Computed values

Q: What does GGA-PBEsol give for cubic BiMg3Li4 (space group Im-3m, No. 229) (remark: doubtful: the cell and its end members may not have kept one structure)?
A: The alloy formation enthalpy from the P4/mmm parent compounds LiBi and LiMg is -62.57 meV/atom.